Calculated properties

Formula & Space group & Case & Method & Remark & Result \\
\hline
clean copper (100) surface & - & reaction HfCl4 → HfCl3* + Cl* at a full inhibitor layer of (dimethylamino)trimethylsilane (bound by SiMe3(NMe2) → SiC5H14N* + ½ H2; 2.0 per nm²), less one molecule per cell,, 10 Pa gas pressure, 1.01 nm² cell & transition-state theory on r2SCAN+rVV10 & not checked against measurements; the product can fall back, so it assumes a further step that takes 1 s; with estimated vibrations & base-10 logarithm of the per-site net rate in s⁻¹ at 150 °C, assuming no competing reactions -3.6; base-10 logarithm of the per-site net rate in s⁻¹ at 250 °C, assuming no competing reactions -2.8; base-10 logarithm of the per-site net rate in s⁻¹ at 350 °C, assuming no competing reactions -2.2 \\
HCl adsorbed on dried amorphous SiO2, with strained, exposed Si and 1.4 free OH per nm² & - & coverage 0.69 per nm², intact & RPA+rSE@PBEsol//r2SCAN+rVV10 & not checked against measurements; one small patch, and a learned potential made the glass; the surface is metastable, as it has a lower form & adsorption energy, negative when adsorption is favourable -0.44 eV \\
Al & Fm-3m & - & r²SCAN & not checked against measurements & E_f(V_Al + Al_i) at infinite separation 4.13 eV \\
zinc-blende SiGe & - & germanium–silicon divacancy (V_{Ge}–V_{Si}), an ordered alloy, charge -1, spin 1/2, about C1 symmetry, nucleus: Si with 3 Ge at 2.40 to 2.51 Å, 5.75 Å from the atom with the most spin & HSE06 & the ground state is unsure; sensitive to the k-mesh; rough, as it's sensitive to the k-mesh; the isotropic part lacks core polarization & ²⁹Si Fermi contact term 70.2 MHz; ²⁹Si anisotropic HFCC A_aniso (A∥ = A_iso + 2A_aniso) 4.55 MHz \\
amorphous HfO2 with 6.7 OH per 100 Å² of surface & - & reaction MoCl5 → MoCl4* + Cl* at a full inhibitor layer of acetic acid (bound by AcOH + OH* → C2H3O2* + H2O; 6.7 per nm²), less one molecule per cell,, in-plane cell area 1.19 nm² & HSE06-D3(BJ)//r2SCAN+rVV10 & not checked against measurements; one patch of a glass that a learned potential made; other bonds change too & reaction energy to the adsorbed products, relative to the separated reactants 0.36 eV \\
wurtzite AlN & P63mc & Mg on Al's site next to Si on Al's site, in its lowest form at each charge & HSE06 & not checked against measurements & (+1/0) charge transition level above the VBM at -1.5% hydrostatic volume change 0.224 eV; (+1/0) charge transition level above the VBM at +1.5% hydrostatic volume change 0.253 eV; ε(+1/0) − E_VBM at -2% biaxial (001) strain 0.278 eV; ε(+1/0) − E_VBM at +2% biaxial (001) strain 0.183 eV; ε(+1/0) − E_VBM for the lowest-energy orientation under [100] uniaxial stress at -1% strain 0.251 eV; ε(+1/0) − E_VBM for the lowest-energy orientation under [100] uniaxial stress at +1% strain 0.226 eV \\
Os4LaB4 & P42/n & after r2SCAN structural relaxation & LAK & - & Fermi velocity averaged over the Fermi surface 2.01 ×10⁵ m/s \\
bare surface of noncrystalline InGaZnO4 & - & etch step CH2F2(g) → CH2F (on 1 O) + F (on 2 Zn) (CH2F2 breaking its C-F bond), A_cell = 1.16 nm² & r2SCAN+rVV10 & one patch of a glass that a learned potential made; charges from the smooth valence density & net Bader charge on the atoms originating from the gas at the transition state -0.10 e; overall Bader (AIM) charge on the atoms of gas-phase origin with the products adsorbed on the surface -0.17 e \\
tetragonal WSi2(112) slab, Si-terminated, with adsorbed atomic Br & - & - & optB88-vdW//rev-vdW-DF2 & the same calculation in rev-vdW-DF2 missed its lab check on binding energies & ΔG of adsorption at 200 °C and a pressure of 10 Pa, harmonic adsorbate model -2.31 eV; ΔG of adsorption at 300 °C and a pressure of 10 Pa, harmonic adsorbate model -2.11 eV; ΔG of adsorption at 400 °C and a pressure of 10 Pa, harmonic adsorbate model -1.91 eV \\
amorphous oxide of Ga and Zn in the atomic ratio 2:1 & - & Ga atom (neighbours O at 1.81, 1.86, 1.91 and 1.92 Å; nearest metal Ga at 2.78 Å; 2.18 Å from the defect) at an O vacancy (charge +2; the missing O was bonded to 3 Ga; nearest metals Ga at 2.2 Å, Ga at 2.2 Å, Ga at 2.8 Å, Ga at 3.3 Å and Zn at 3.4 Å) & LAK on r2SCAN geometries & such values missed their lab check; a learned potential made the glass; includes a lasting rearrangement of the glass & nuclear quadrupole coupling constant C_Q of ⁷¹Ga 38.2 MHz; EFG asymmetry parameter η 0.47 \\
polar orthorhombic (Pca21) HfO2 with uncompensated vacancies on 4.69% of the O sites & - & stress-free, Hf32O61 cell, single domain, axis 1 the long one and 3 along the polarization as counted from fluorite & r2SCAN+rVV10 & not checked against measurements & elastic modulus C11 401 GPa; elastic modulus C22 394 GPa; elastic modulus C33 356 GPa; elastic modulus C23 122 GPa; elastic modulus C13 114 GPa; elastic modulus C12 154 GPa \\
the gas-phase dissociative ionization e⁻ + GeBr → Ge + Br⁺ + 2 e⁻ & - & - & PBE0-D3(BJ)//ωB97X-D3(BJ) & not checked against measurements; an atom's spin-orbit lowering may be too small & thermochemical threshold at 0 K 15.32 eV \\
clean CoSi2(111) surface with Si–Co–Si trilayer termination & - & C atom (bonded to H and 2 C, and to Co of the surface; one of 2 alike) of intact adsorbed CpH, surface concentration Γ = 0.91 nm⁻² & RPBE ΔSCF on r2SCAN+rVV10 geometries & its lab check passed, but had no case like this & C 1s binding energy (referenced to the Fermi level, calibrated to one measured line) 284.02 eV \\
chain-C6 adsorbed on Al/Ir-terminated IrAl(110) & - & chain-C6: a chain of bare carbon atoms & rev-vdW-DF2 & - & shortest C-Ir distance (adsorbate C, surface Ir) 2.03 Å; shortest C-Al distance (adsorbate C, surface Al) 2.21 Å; maximum C–C bond distance in the adsorbate 1.35 Å \\
Mo(110) with one threefold-site O atom per two top-layer Mo atoms (2×1 periodicity) & - & surface Mo atom (bonded to 2 O and 10 Mo, and to C of the adsorbate; 1.1 Å below the adsorbate-free surface's top heavy atom) beside intact adsorbed RuCpEt(CO)2, surface concentration Γ = 0.89 nm⁻² & r2SCAN on r2SCAN+rVV10 geometries & - & Bader atomic charge q(Mo) in the electronic ground state 0.68 e; Mo Bader charge (core-hole state, incl. hole charge) 0.22 e \\
pre-reaction adduct for gas-phase formation of Hf(OH)I3 and SiI(OSiH3)3 from HfI4 and Si(OH)(OSiH3)3 & - & singlet; second reactant: a molecular model of a lone silanol; surface modeled: silica & ωB97X-D3(BJ) & - & ΔS(298 K, 1 bar) relative to separated reactants -228.2 J/(mol K); bond length d_Hf–O of the additional bond between the two reacting species 2.33 Å; Mayer bond order for the additional inter-reactant Hf-O bond 0.28; sum of Hirshfeld atomic charges Σq over the fragment from reactant 1 -0.19 e \\
reaction Al(MeCp)Cl* → AlCl* + (MeCp)* on Al/Sc-terminated Al3Sc(111) & - & - & rev-vdW-DF2 & the saddle is mainly another motion than the bond's breaking & transition-state Al–C bond length for the bond being broken 2.24 Å; ν_imag of the transition state (magnitude, slab frozen) 56 cm⁻¹; change in forward activation energy on including zero-point energy 0.00 eV \\
amorphous In-Ga-Zn-O (In:Ga:Zn = 3:1:1) & - & In atom (bonded to 6 O; 3.46 Å from the defect) at an O vacancy holding one H (charge -1; as H on metal; the missing O was bonded to 2 In and 2 Zn; nearest metals Ga at 1.6 Å, In at 1.6 Å, Zn at 2.1 Å, Ga at 3.2 Å and Zn at 3.4 Å) & LAK on r2SCAN geometries & such values missed their lab check, which had only other elements; a learned potential made the glass; it may ionize in a larger cell; metals trap two of the electrons, and in HSE06 such forms are almost never as stable as charge +1 & ¹¹⁵In nuclear quadrupole coupling constant (C_Q) -237 MHz \\
MoFCl3 + F channel of gas-phase MoF2Cl3 dissociation & - & - & r2SCAN-D4//ωB97X-D3(BJ) & not checked against measurements & dissociation energy at 0 K 3.81 eV \\
loss of one H atom from adsorbed Ti(NH)I to the N/Ti-terminated TiN(100) surface, leaving TiNI* and H* & - & - & rev-vdW-DF2 & the barrier may be too low, as DFT didn't follow the whole path & transition-state N–H bond length for the bond being broken 1.43 Å; ν_imag of the transition state (magnitude, slab frozen) 1215 cm⁻¹; net Bader charge on the adsorbate in the activated complex -0.53 e; change in forward activation energy on including zero-point energy -0.10 eV \\
a-WO3 surface (4.1 OH nm⁻²) representing the native oxide of tungsten & - & HfCl4 adsorbed on a full inhibitor layer of (dimethylamino)trimethylsilane (bound by SiMe3(NMe2) + H* → SiC3H9* + C2H7N; 2.7 per nm²), less one molecule per cell,, in-plane cell area 1.46 nm² & r2SCAN+rVV10 & one patch of a glass that a learned potential made & closest Hf···O contact, Hf of the molecule to O of the surface 2.20 Å; vertical distance of the precursor's Hf above the undisturbed layer's highest heavy atom -0.2 Å; net molecular charge in the adsorbed state (Bader partitioning) -0.04 e \\
non-crystalline Ga2O3 & - & O atom (bonded to 3 Ga; 3.54 Å from the defect) (the higher in shift of 2 such) at interstitial H (charge +1; as a hydroxyl; nearest metals Ga at 2.4 Å, Ga at 2.5 Å, Ga at 2.8 Å, Ga at 3.3 Å and Ga at 3.3 Å) & r²SCAN & not checked against measurements; a learned potential made the glass; includes a lasting rearrangement of the glass; without the cell's charged background, about 0.2 eV higher per unit of positive charge; with the core hole its sign may differ & initial-state O 1s core-level shift (CLS) from the mean O binding energy in the defect-free film -0.26 eV; initial-state O 1s core-level binding energy shift relative to the same atom in the defect-free structure 0.58 eV \\
m-ZrO2(010) with TiN(001) top and bottom electrodes and 5.5 additional O atoms per nm² & - & N atom (bonded to 4 Ti at 1.98 to 2.18 Å; 2.2 Å from the defect's centre; in the electrode's outer plane) at a Ti vacancy (in the electrode's outer plane) in a stack & r2SCAN ΔSCF & atoms' shifts narrowly missed their lab check; one small model of the interface; includes a wider rearrangement of the stack; atoms move off their sites & N 1s core-level shift relative to the same atom in the defect-free structure -0.50 eV \\
In–P bond-breaking reaction of the InP model cluster In(OH)2(H2O)-PH2 with AcOH in water & - & pathway with the entering group first bound to the metal, at 1 M etchant with 3 more explicit waters & ωB97M-V/C-PCM//B3LYP-D4 & this method missed its lab check; the metal has fewer neighbors than in many solids, so may react far more easily than its film; the metal may hold too few waters; ωB97M-V's barriers on metals are below measured ones & maximum Gibbs energy rise from the reactants or any minimum to a later transition state at 25 °C 109.6 kJ/mol; log10 of the reaction rate per bond in 1/s from the Eyring equation at 25 °C with 1 M etchant -6.4 \\
(2×1)-reconstructed Si(100) surface with each dimer capped by one NH2 and one H and all NH2 on the same side of the row & - & band of the symmetric N-H stretch of weakly hydrogen-bonded NH2 bonded to Si (one mode per cell) at the reacting site after the step N-H* + SiMe3(NMe2) → N-SiMe3* + HNMe2, 1.2 nm² per periodic cell & PBEsol & the product may have lower forms & wave number (harmonic) 3386 cm⁻¹ \\
gas-phase protolysis Pt(MeCp)(CH3)3 + HCl → Pt(MeCp)(CH3)2Cl + CH4 & - & - & transition-state theory with Eckart tunneling on ωB97M-V//ωB97X-D3(BJ) & this method missed its lab check on rates & base-10 logarithm of the high-pressure-limit probability of reaction per collision at 100 °C -20.3; base-10 logarithm of the high-pressure-limit probability of reaction per collision at 200 °C -17.0; base-10 logarithm of the high-pressure-limit probability of reaction per collision at 300 °C -14.9; base-10 logarithm of the high-pressure-limit probability of reaction per collision at 400 °C -13.3 \\
elementary step CCCCC* → CCCC* + C* on CoSi(100) with mixed Co/Si termination & - & - & harmonic transition-state theory on RPBE//rev-vdW-DF2 & the saddle has no imaginary mode on a rigid slab; the barrier may be too low, as DFT didn't follow the whole path & log₁₀ of the forward rate constant kf (s⁻¹) at 200 °C -3.5; log₁₀ of the forward rate constant kf (s⁻¹) at 300 °C -0.6; log₁₀ of the forward rate constant kf (s⁻¹) at 400 °C 1.4 \\
single interstitial Ru atom in a-La2O3 & - & total cell charge 0, mean over cells of the lowest-energy site & r2SCAN+rVV10 on r2SCAN geometries & not checked against measurements; a learned potential made the glass; the glass settled further in some cells & incorporation energy with respect to bulk Ru 2.04 eV; solution energy (atomic Ru reference) -4.63 eV \\
clean ruthenium (0001) surface & - & reaction [C5H9O2]* + Hf(NMe2)4 → NMe2* + [C5H9O2]Hf(NMe2)3* (Hf(NMe2)4 = tetrakis(dimethylamido)hafnium) at a full inhibitor layer of pivalic acid (bound by tBuCOOH → C5H9O2* + ½ H2; 3.8 per nm²), in-plane cell area 1.57 nm² & optB88-vdW//r2SCAN+rVV10 & not checked against measurements & ETS relative to the separated reactants 1.69 eV; activation barrier relative to the adsorbed state 2.57 eV \\
CsCl-type CaPd & Pm-3m & - & PBEsol + Boltzmann transport with electron-phonon scattering & the same calculation in r2SCAN missed its lab check & ρph(295 K) 7.59 μΩ·cm; electron mean free path at 295 K, ρλ/ρph 21.5 nm \\
Zn3Ni2Ca & P6/mmm & after r2SCAN structural relaxation & PBEsol + Boltzmann transport with a constant mean free path & the same calculation in r2SCAN missed its lab check; may not be converged; so anisotropic that a polycrystal's value can lie far from the mean & ordinary Hall coefficient R0 at 295 K in a weak field parallel to a (negative for electron-like carriers) 1.03 ×10⁻¹⁰ m³/C; low-field ordinary Hall coeff. (295 K, B ∥ c, n-type negative) 0.170 ×10⁻¹⁰ m³/C; direction-averaged ordinary low-field Hall coefficient RH at 295 K (negative for electrons) 0.741 ×10⁻¹⁰ m³/C \\
cyclo-CH2CH2CH2CHCH/Ti5Si3(0001) (Si/Ti termination) & - & - & detailed balance with unit sticking on optB88-vdW//rev-vdW-DF2 & the same calculation in rev-vdW-DF2 missed its lab check on binding energies; the program warned about an electronic state & log10(k_des/s⁻¹) at 200 °C -2.5; log10(k_des/s⁻¹) at 300 °C 1.0; log10(k_des/s⁻¹) at 400 °C 3.5 \\